Task: estimate the DFT (r2SCAN) result for Ta₄Ca₃NaN₈ (R3̄m) (+1.5% [112̄0] uniaxial strain, lateral dimensions fixed).
Answer: density of electronic states g(E) within roughly 0.4 eV on either side of the Fermi level 0.303 states/eV per atom, strain energy 3.378 meV per atom and uniaxial stress (+ tensile, − compressive) 6.187 GPa

Q: What does DFT (LDA) give for ScYTe₄ (C2)?
A: The density of electronic states g(E) within roughly 0.4 eV on either side of the Fermi level is 0.390 states/eV per atom.

Task: estimate the DFT (r2SCAN) result for Pt₅Co₂Ge₃Si₅ (R3m).
Answer: density of electronic states g(E) within roughly 0.4 eV on either side of the Fermi level 0.506 states/eV per atom

Task: estimate the DFT-PBEsol result for D022 Pt₃V (magnetic moments reversed on every other (001) plane).
Answer: density of electronic states g(E) within roughly 0.4 eV on either side of the Fermi level 0.970 states/eV per atom, maximum site-projected spin moment 0.493 μB and energy difference E − E_FM (reference initialized as FM) -2.28 meV per V atom
Experimentally, Pt3V (phase not stated) has an ordered moment of 1 μB (for V, 1.7 K, atomically ordered).

Q: What does v2-sregTM give for MgMnIr2 (R-3m)?
A: The density of electronic states g(E) within roughly 0.4 eV on either side of the Fermi level is 0.555 states/eV per atom and the maximum site-projected spin moment is 3.234 μB.

Task: estimate the DFT (r2SCAN) result for AuPt₄Mn₅ (P4/mmm) (ISPIN = 1).
Answer: density of electronic states g(E) within roughly 0.4 eV on either side of the Fermi level 1.620 states/eV per atom and ΔE vs. FM start 1896 meV per Mn atom

Q: What does DFT-PBEsol give for ordered Sr₀.₅Ca₀.₅AgF₄ (I422) (remark: doubtful: a missing or small moment may come from starting with too little spin, or none)?
A: The density of electronic states g(E) within roughly 0.4 eV on either side of the Fermi level is 0.443 states/eV per atom.

Task: estimate the HSE12s result for Ti₃YN₄ (P6₃/mmc).
Answer: density of electronic states g(E) within roughly 0.4 eV on either side of the Fermi level 0.298 states/eV per atom, G_VRH 189.9 GPa, Hill-averaged Young's modulus 463.6 GPa, elastic tensor component C11 515.2 GPa, elastic tensor component C12 141.1 GPa and elastic tensor component C13 159.6 GPa

Task: estimate the DFT (LDA) result for Al₄CoLa (Cmcm).
Answer: density of electronic states g(E) within roughly 0.4 eV on either side of the Fermi level 0.455 states/eV per atom

Task: estimate the DFT-PBEsol result for Co₂Mo (I4₁/amd).
Answer: density of electronic states g(E) within roughly 0.4 eV on either side of the Fermi level 1.216 states/eV per atom

Task: estimate the SCAN result for ordered Sc₄.₅Al₁.₅N (P3̄m1).
Answer: density of electronic states g(E) within roughly 0.4 eV on either side of the Fermi level 0.767 states/eV per atom

Q: What does r²SCAN+SOC give for Al₅Cu₆Ta (Cmmm) (+2.4% (001) biaxial strain, out-of-plane dimension fixed)?
A: The density of electronic states g(E) within roughly 0.4 eV on either side of the Fermi level is 0.378 states/eV per atom, the strain energy is 12.88 meV per atom and the average in-plane stress (tensile positive) is 6.090 GPa.